First-principles data

When the gas-phase dissociative ionization e⁻ + GeH2(PMe3) → GeH(PMe3)⁺ + H + 2 e⁻ is calculated with CCSD(T)//ωB97X-D3(BJ) (remark: not checked against measurements), the thermochemical threshold energy at 0 K is 9.12 eV.

When the gas-phase dissociative ionization e⁻ + ZrMeCl → ZrMe + Cl⁺ + 2 e⁻ is calculated with B2GP-PLYP-D3(BJ)//ωB97X-D3(BJ) (remark: not checked against measurements; a ground state's spin is unsure; spin-contaminated), the thermochemical threshold energy at 0 K is 18.14 eV.

We ran ωB97M-V//ωB97X-D3(BJ) on the gas-phase electron-impact dissociative ionization IrF₂ + e⁻ → F⁺ + IrF + 2e⁻ (remark: not checked against measurements) and found that its thermochemical threshold energy at 0 K is 22.35 eV.

We ran ωB97M-V//ωB97X-D3(BJ) on O atom elimination from ZrOBr₂ upon gas-phase electron capture to leave the ZrBr₂⁻ anion (remark: not checked against measurements; a ground state's spin is unsure) and found that its thermochemical threshold energy at 0 K is 5.92 eV.

When the gas-phase dissociative electron attachment e⁻ + SiFBrI → SiFBr + I⁻ is calculated with PBE0-D3(BJ)//ωB97X-D3(BJ) (remark: not checked against measurements), the thermochemical threshold energy at 0 K is -1.42 eV.

When I atom elimination from CHI upon gas-phase electron capture to leave the CH⁻ anion is calculated with B2GP-PLYP-D3(BJ)//ωB97X-D3(BJ) (remark: not checked against measurements; a ground state's spin is unsure), the thermochemical threshold energy at 0 K is 1.42 eV.

We ran PBE0-D3(BJ)//ωB97X-D3(BJ) on Cl-atom loss on electron ionization of gaseous NiCl₂ (products: NiCl⁺ + Cl + 2 e⁻) (remark: not checked against measurements) and found that its thermochemical threshold energy at 0 K is 12.95 eV.

We ran B2GP-PLYP-D3(BJ)//ωB97X-D3(BJ) on the gas-phase dissociative ionization e⁻ + SiF(SH) → SiF + SH⁺ + 2 e⁻ (remark: not checked against measurements) and found that its thermochemical threshold energy at 0 K is 13.97 eV.

When the CrO₂ + Br⁻ channel of DEA to gaseous CrO₂Br is calculated with PBE0-D3(BJ)//ωB97X-D3(BJ) (remark: not checked against measurements), the thermochemical threshold energy at 0 K is -0.33 eV.

When the gas-phase ion-pair formation e⁻ + BF3(py) → BF3⁻ + pyridine⁺ + e⁻ (py: pyridine) is calculated with ωB97M-V//ωB97X-D3(BJ) (remark: not checked against measurements), the thermochemical threshold energy at 0 K is 10.70 eV.

We ran B2GP-PLYP-D3(BJ)//ωB97X-D3(BJ) on the gas-phase dissociative ionization e⁻ + BEtCl2 → BCl2 + C2H5⁺ + 2 e⁻ (remark: not checked against measurements) and found that its thermochemical threshold energy at 0 K is 12.40 eV.

We ran PBE0-D3(BJ)//ωB97X-D3(BJ) on the gas-phase ion-pair dissociation e⁻ + SnOCl₂ → SnOCl⁺ (rearranged) + Cl⁻ + e⁻ (remark: not checked against measurements) and found that its thermochemical threshold energy at 0 K is 7.96 eV.